Computed values

Q: What does harmonic transition-state theory on optB88-vdW//rev-vdW-DF2 give for the reaction IrCl(CO)3* → Ir(CO)3* + Cl* on Ir(111) precovered with 5.8 CH3 per nm² (1.03 nm² cell) (remark: the same calculation in rev-vdW-DF2 missed its lab check on clean surfaces' barriers; an adsorbed state may be short-lived; no saddle, as the path falls straight to the products; may be too fast, as any rise to the separated fragments isn't counted)?
A: The log10(kf/s⁻¹) at 200 °C is 11.5, the log10(kf/s⁻¹) at 300 °C is 11.7 and the log10(kf/s⁻¹) at 400 °C is 11.9.